Sc-Zr-Co-In compound Sc2Zr2Co2In5 [No. 10], (100)-oriented surface by r²SCAN → work function 4.4 eV
La-Cu compound La4Cu [No. 87], (110)-oriented surface by r²SCAN → surface energy 0.8 J/m²